Calculated properties

m-HfO2 (011) slab in vacuum (P21/c, 8 cation layers), 1 × (2 N replacing 3 O) per surface in a 37 Å² cell; r²SCAN+rVV10 (remark: not checked against measurements); magnitude of the surface shear stress along the 5.09 Å cell edge: 1.57 N/m
BH3(ads) on F-precovered Mo(321) with an F areal density of 10.8 × 10^14 cm⁻², surface cell area 1.11 nm²; rev-vdW-DF2 (remark: this method missed its lab check on clean surfaces; the layer rearranges into a higher form than its reference, and a lower one may exist); binding energy to the surface (negative if bound): -1.67 eV; change in E_ads with respect to the pristine surface (positive = less strongly bound): 1.21 eV
decomposition step of surface-bound cyclic C(CH3)CH2CH2CH2CH2 to cyclic C(CH3)CH2CH2CH2CH plus adsorbed H on Rh(100); rev-vdW-DF2 (remark: this method missed its lab check); energy barrier for the surface reaction from the adsorbed initial state: 0.11 eV
clean Ru(0001), band of the rock of CH3 bonded to C (mixed with the antisymmetric N-C stretch of CH bonded to two C and N; the highest in wavenumber of 5 such; 2 modes per cell) at the reacting site after the step SiH3(NiPr2) → SiH3* + NiPr2*, cell area 1.0 nm²; r²SCAN+rVV10 (remark: not checked against measurements; the product may have lower forms); infrared band strength per cell for out-of-plane polarisation: 1.5 km/mol
zinc-blende cadmium(II) telluride, Te self-interstitial, spin magnetic moments of 0 and 1 μB in charge states +2 and +1, respectively; HISS (remark: the same atoms are lower as another defect; this method missed its lab check); (2+/+) charge transition level above the VBM: 0.21 eV; (2+/+) charge transition level below the CBM: 1.64 eV
rhombohedral perovskite lanthanum aluminium oxide, vanadium interstitial migration, path: the lowest for long-range travel along one line, charge +2; r2SCAN (remark: not checked against measurements); barrier height for migration: 0.94 eV
gas-phase reaction Hf(MeCp)2(CH3)2 + Si(OH)(NH2)3 → Hf(OSi(NH2)3)(MeCp)(CH3)2 + MeCpH, second reactant: a molecular model of a silanol on nitride; surface modeled: silicon nitride; MeCpH: 1-methylcyclopentadiene; PBE0-D3(BJ)//ωB97X-D3(BJ) (remark: not checked against measurements; the new group bends back onto the metal, which a surface may not allow); H(products) − H(reactants) at 298 K: -8.3 kJ mol⁻¹
initially clean, siloxane-terminated α-quartz SiO2(0001) with 1.4 O/nm² replaced by Cl (2 Cl per O), 1.44 nm² surface cell; HSE06//r²SCAN+rVV10 (remark: a rebuilt layer, which a real surface needn't reach); HOMO level of the slab's upper half relative to vacuum: -9.30 eV; lowest unoccupied state in the upper half of the slab, referenced to the vacuum level: -1.49 eV
Ir(EtCp)(chd) adsorbed on Ir(211) precovered with 7.7 NH per nm², 1.82 nm² cell, chd: 1,3-cyclohexadiene; rev-vdW-DF2 (remark: an adsorbate's ring lies on the surface, and has nearly left its metal); q_Bader(ads): -0.40 e; change in work function due to adsorption: -0.04 eV; highest unscaled harmonic adsorbate frequency ω_max: 3088 cm⁻¹
rutile (titanium(IV) oxide), Pt at the Ti position, charge -1, spin 1/2, about D2h symmetry, nucleus: O with 2 Ti at 1.91 to 1.95 Å and 1 Pt at 2.02 Å, 2.02 Å from the atom with the most spin, mean of 4 alike; HSE06; spin-up minus spin-down p occupation in the atom's PAW sphere: 0.001 electrons
Si(100)-(2×1), with one H on each dimer atom, band of the antisymmetric Mo-N stretch of N bonded to C and Mo (mixed with the C-N stretch of N bonded to C and Mo; rock of CH3 bonded to C; one mode per cell) at the reacting site after the step Si-H* + Mo(NtBu)2(NMe2)2 → Si-Mo(NtBu)2(NMe2)* + HNMe2, 1.2 nm² cell; rev-vdW-DF2 (remark: the product may have lower forms); harmonic vibrational wavenumber ν̃: 1104 cm⁻¹
cubic gallium monoarsenide, defect pair of B at the Ga position and antisite Ga on the As sublattice, most stable geometry for each charge state; r2SCAN; Ω_rel for q = +1 with EF at the valence-band maximum: -13.7 Å³; relaxation volume in charge state +1 with the Fermi level at the conduction band minimum: 4.1 Å³; (dE_f/dε_∥)_min over orientations, (001) biaxial strain, tension positive, q = +1, EF = E_VBM: 57 meV/%; maximum dE_f/dε over defect orientations for biaxial tensile strain in the (001) plane, q = +1, EF at the VBM: 78 meV/%; lowest slope of formation energy vs. tensile strain among defect orientations, uniaxial stress along [110], charge +1, Fermi level at the valence band maximum: -3 meV/%; strain coefficient of the formation energy (tension positive) for uniaxial loading along [110] with free lateral relaxation, most positive over orientations, charge +1, Fermi level at EV: 79 meV/%
wurtzite gallium mononitride, Na at an interstitial site, +1 charge state, excluding phonon scattering by free carriers, isotropic average; HSE06 (partly with r²SCAN force constants) + T-matrix and Boltzmann transport (remark: the same calculation in r2SCAN missed its lab check on dopants that give free carriers; the defect's scattering is probably a little low); lattice heat conductivity for 1 × 10¹⁷ defects per cubic centimetre at room temperature: 238 W/m·K; κL at room temperature with 1 × 10¹⁸ defects/cm³: 235 W/m·K; lattice thermal conductivity (LTC) with 1 × 10^19 defects/cm^3 at room temperature: 214 W/m·K; κL at room temperature with 1 × 10²⁰ defects/cm³: 147 W/m·K; lattice thermal conductivity κL (300 K, 1e21 defects/cm³): 73.5 W/m·K
gas-phase O + Ta(CH3O)5 abstraction product complex before dissociation into Ta(CH3O)4(HCHO) and OH, 2S+1 = 3; PW6B95-D3(BJ)//ωB97X-D3(BJ) (remark: not checked against measurements); ΔH(298 K) relative to separated reactants: -152.4 kJ mol⁻¹
N on O's site near the interface of amorphous SiO2 on amorphous InGaZnO4, 5.5 Å into the amorphous SiO2 from interface 1, at a site bonded to 2 Si; HSE06 (remark: one site in one model; a metastable level; includes a wider rearrangement of the stack; not converged with the cell's size; an unsure charge correction; this method missed its lab check; includes rebonding); ΔQ = (Σ mi ΔR_i²)^½ between charge states +4 and +3: 14.5 amu^½ Å
H_i near the Si3N4/GaN interface, both polar faces of GaN, defect 3.7 Å deep in GaN from interface 1, gallium face (0001) in contact with Si3N4, attached to 1 N when its charge is +1 and 2 Ga when it is -1; HISS (remark: one site in one model; a metastable level in HSE06; the H stays a proton, with its electrons on the stack's own atoms; its depth differs with its charge; the same calculation in HSE06 missed its lab check); (0/-1) charge transition level above the VBM of GaN: 2.87 eV
perovskite SrTiO3 with 6 Ba for Sr and 6 Zr for Ti in 8 formula units, one quasi-random cell, stress-free, space group Cm, pseudocubic axes a ≤ b ≤ c; LDA (remark: not checked against measurements); a: 4.074 Å; cell length b: 4.074 Å; lattice constant c: 4.089 Å; unit-cell volume per formula unit (V/Z): 67.86 Å³; mean bridging-anion bond angle between neighbouring octahedra: 167.4 degrees; largest absolute difference between a cell angle and 90°: 0.1 degrees
reconstruction of the clean β-phase Si3N4 (0001) face, with 4.0 N removed per nm² and 3 Br put in place of each, removal of one surface atom as SiBr4(g), 1.50 nm² surface cell; r²SCAN+rVV10 (remark: not checked against measurements; a rebuilt layer, which a real surface needn't reach; an upper bound); lowest-energy removal cost among the sites examined, any ligands taken off the surface: 1.83 eV
wurtzite aluminium nitride in P6_3mc, No. 186, O at an interstitial site, spin magnetic moments of 0 and 1 μB in charge states 0 and -1, respectively; DD-r²SCAN (remark: one charge is never the lowest (negative U); the carrier changes its orbital on the way; one vibration describes it poorly; from an extrapolated curve; such barriers missed their lab check, and real ones can be far lower); classical electron capture barrier at charge 0 from the configuration coordinate diagram: 0.36 eV; Marcus-theory energy barrier to electron capture, initial charge 0: 0.15 eV; ΔEb for h⁺ capture (Marcus), initial charge state -1: 0.02 eV
beta-Ga2O3 in C2/m, Li on Ga's site next to Si on Ga's site, charge +1, spin 1, on the Ga site with 4 O at a mean 1.84 Å and the Ga site with 4 O at a mean 1.84 Å, about C1 symmetry; r²SCAN on HSE06 geometries; combined contribution of all gallium atoms to the net spin magnetisation: -0.04 electrons; combined contribution of all lithium atoms to the net spin magnetisation: -0.01 electrons; combined contribution of all oxygen atoms to the net spin magnetisation: 2.05 electrons; combined contribution of all silicon atoms to the net spin magnetisation: 0.00 electrons
single Al adatom at an A-type step on Al(111) with 50% Cu in the edge row, at every other site; transition-state theory on r²SCAN+rVV10 (remark: this method missed its lab check on barriers; the added element's arrangement is assumed; the prefactor is assumed, and may be tenfold off; only a scale, as the barrier is under 3 kT); Γex per path for step descent at 25 °C: 3.2e+12 s⁻¹; Γex per path for step descent at 100 °C: 3.2e+12 s⁻¹; Γex per path for step descent at 250 °C: 3.2e+12 s⁻¹; Γex per path for step descent at 400 °C: 3.2e+12 s⁻¹
amorphous HfO2 on amorphous In2O3, Al on In's site with added H (charge +1; 1.0 Å into the amorphous HfO2 from the interface; nearest its centre are Al at 1.6 Å, H at 1.6 Å and O at 1.6 Å) in a stack; PBEsol on HSE06 geometries (remark: atoms' shifts narrowly missed their lab check; one small model of the interface); O 1s ΔBE due to the defect (initial state, single atom, r = 1.6 Å from the defect centre): -0.13 eV; O 1s ΔBE due to the defect (initial state, single atom, r = 1.7 Å from the defect centre): 0.35 eV; O 1s ΔBE due to the defect (initial state, single atom, r = 1.9 Å from the defect centre): 1.14 eV; O 1s ΔBE due to the defect (initial state, single atom, r = 2.1 Å from the defect centre): -0.34 eV; O 1s ΔBE due to the defect (initial state, single atom, r = 2.2 Å from the defect centre): 0.21 eV; Hf 4f ΔBE due to the defect (initial state, single atom, r = 2.3 Å from the defect centre): 0.06 eV
4H-SiC in P63mc, vanadium (V, which isn't a vacancy) on Si's site next to interstitial C, 4H polytype, charge +3, on the Si site with 4 C at 1.88 to 1.89 Å, atom: C with 2 C at 1.41 Å and 1 V at 1.85 Å, part of the defect; r2SCAN; ground-state Bader charge of C: -0.49 e
reaction SiH4* + Cl* → SiH3* + HCl* on Ru/Si-terminated CsCl-type RuSi(110) precovered with 7.2 Cl per nm², surface cell area 0.97 nm²; RPBE//rev-vdW-DF2 (remark: an adsorbed state may be short-lived; the surface itself rearranges; the layer rearranges into a higher form than its reference, and a lower one may exist); ETS − E(separately adsorbed products): 1.01 eV
indium zinc oxide (amorphous, 1 In per 5 Zn), O atom (bonded to 1 In and 3 Zn; 3.74 Å from the defect) at an O vacancy (charge +2; the missing O was bonded to 4 Zn; nearest metals Zn at 1.9 Å, Zn at 1.9 Å, Zn at 2.1 Å, Zn at 2.3 Å and Zn at 3.4 Å); r2SCAN (remark: such values missed their lab check; a learned potential made the glass; includes a lasting rearrangement of the glass); ¹⁷O quadrupolar coupling constant C_Q: 1.47 MHz; EFG tensor asymmetry: 0.48
gas-phase dissociative ionization e⁻ + Sc(OMe)3 → Sc(OMe)2 + OCH3⁺ (rearranged) + 2 e⁻; CCSD(T)//ωB97X-D3(BJ) (remark: not checked against measurements); thermochemical onset at 0 K: 12.16 eV
Cl on O's site in amorphous In-Ga-Zn oxide (In:Ga:Zn = 2:2:1), mean over sites; r2SCAN (remark: a learned potential made the glass; not checked against measurements; a lower hop is often missed; one hop doesn't show how mobile it is; the sites that gave a value needn't be typical); lowest single-jump migration energy of Cl (charge +1): 1.12 eV
hafnium zirconate in P2_1, No. 4, Rh at the Hf position, ordered alloy; HSE06; closest rhodium–oxygen distance, charge state -1: 2.00 Å; distance of the Rh atom from the lattice site, charge -1: 0.35 Å; closest rhodium–oxygen distance, charge state -2: 2.07 Å; distance of the Rh atom from the lattice site, charge -2: 0.33 Å; closest rhodium–oxygen distance, charge state -3: 2.00 Å; distance of the Rh atom from the lattice site, charge -3: 0.96 Å
hydroxylated cubic bixbyite In2O3(111) with 3.4 bridging OH groups per nm², reaction OH* + tBuOH → OtBu* + H2O (surface group's replacement), 1.78 nm² surface cell; r²SCAN+rVV10 (remark: not checked against measurements); binding energy before reaction (negative if bound): -1.36 eV
vacancy-compensated Sr-doped HfO2 in the antipolar Pbca structure, 6.25% Sr on cation sites, 3.12% V_O on O sites, lattice-matched to the polar phase's (111) plane under 0% biaxial strain, own minimum-energy orientation, cation disorder from a single Hf30Sr2O62 SQS; HSE06 on r²SCAN+rVV10 geometries (remark: not checked against measurements); calculated band-gap energy (counting any defect levels): 5.79 eV
surface reaction SiH3N(CH3)2* → SiH2N(CH3)2* + H* on silicon-terminated TaSi2(10-12) precovered with 7.9 CH3O/nm², surface cell area 1.53 nm²; RPBE//rev-vdW-DF2 (remark: the surface itself rearranges; the layer rearranges into a lower form than its reference; an adsorbed state may be short-lived; it may split as it lands; the layer has a lower arrangement that the search missed; counts from the reactant's rearranged layer; the top may be too high, as its layer is in a higher form than the reactant's; the search may have missed a lower arrangement of the layer; may include a further rebuilding of the surface; the reactant is unbound in this method, so this means little); energy barrier for the surface reaction from the adsorbed initial state: 2.78 eV
gallium zinc oxide (amorphous, 2 Ga per 1 Zn), O atom (bonded to 1 Ga and 2 Zn; 3.77 Å from the defect) at interstitial H (charge -1; as a hydroxyl; nearest metals Ga at 2.2 Å, Ga at 2.2 Å, Zn at 2.4 Å, Ga at 2.9 Å and Ga at 3.1 Å); r2SCAN (remark: such values missed their lab check; a learned potential made the glass; metals trap two of the electrons); ¹⁷O quadrupolar coupling constant C_Q: 4.68 MHz; EFG tensor asymmetry: 0.83